BaO(100) (Fm-3m)/LaN(100) (Fm-3m) interface; r2SCAN+rVV10; interfacial work of separation 1.18 J m⁻²; d_min (film–substrate) 2.60 angstrom; interface dipole (ID) -1.73 eV